HSE predicts that O hopping along NH(for O)-Ge(for Si⁴⁺)-CH2(for O) in amorphous SiO2, model A (around 1: Si-O-Si 119° and 138°) at -2.1% strain has an energy barrier for the hop of 2.17 eV. BEEF-vdW (VASP) predicts that the O/Pt(111) system at an applied strain of +5% has a ΔE$_{ads}$(O, θ = 1/4 ML) of -1.43 eV and an adsorbate-induced work function change at 1/4 ML of 0.22 eV. r²SCAN gives B_Si at the a-Ti$_{0.50}$(Si,Ge)0.50/Si$_{0.5}$Ge$_{0.5}$ contact (sample 4, plane 2, site 2, neighbors: 1 Ti, 1 Ge, 3 Si) a volume increase due to the dopant of -16.6 Å^3, a residual energy (dopant removed) of 0.00086 eV and an absolute residual ΔV after dopant removal of 0.50 Å^3. HSE06 (VASP, on relaxed structures, force limit: 0.015) gives the Si⁰–Si²⁺–O migration pathway for gallium at the interface of (001)-oriented silicon with SiO$_2$ (model B, entry 34: Si–Si = 2.34 Å, Si–O–Si = 145°) a form. energy w.r.t. the atom in c-Si of 2.41 eV. HSE gives Se hopping along Ge(for Si⁰)-Si³⁺-O at a Si(001)/SiO2 interface, model A (entry 25: Si-Si 2.34 Å, Si-O-Si 140°) at -1.5% strain a final-state energy relative to the initial state of the hop of 1.04 eV. r2SCAN (CP2K, on a learned potential's structure) gives a (21$\bar{3}$0) ruthenium grain boundary in its second structural form a specific GB resistivity γ of 1.036 fΩ m². HSE06 + spin-orbit coupling predicts that P for Si in the film (site 2, with 1 Ti, 2 Ge and 2 Si as neighbours) at a contact of amorphous Ti0.50(Si,Ge)0.50 on Si0.5Ge0.5, sample 15 has a segregation energy with respect to a bulk site of -0.83 eV and a change in electron barrier height (ΔΦ$_B$,n) of -0.140 eV. r2SCAN (CP2K, on a learned potential's structure, mesh ang: 28, transmission mesh ang: 130) gives a Σ7 (123) boundary in copper with carbon replacing the host atom at its smallest-volume site a specific GB resistivity γ of 0.519 fΩ m². MP2 (PySCF) predicts that the insertion Al(NH$_2$) + H$_3$Si–SiH$_3$ → H$_3$Si–Al(NH$_2$)–SiH$_3$ has a singlet-triplet energy difference of the attacking reactant of 227.74 kJ/mol. HSE06 + spin-orbit coupling predicts that the carbon dopant replacing silicon at site 2 of atomic plane 3 (coordinated by 4 Si) at the interface between silicon and amorphous Ti$_{0.50}$Si$_{0.50}$, sample 26 has a segregation energy with respect to a bulk site of -0.46 eV and a change in electron barrier height (ΔΦ$_B$,n) of 0.307 eV. LDA (CP2K, on a learned potential's structure, grid ry: 600, mesh ang: 28, transmission mesh ang: 130) predicts that a Σ5(310) grain boundary in Mo with S at interstitial site 1 and P at interstitial site 2 has a specific GB resistivity γ of 1.594 fΩ m². r²SCAN gives a Σ11(113) iridium grain boundary with oxygen segregated to interstices 1 and 2 a per-defect segregation energy of -1.97 eV and an excess volume V$_{ex}$ of 1.50 Å.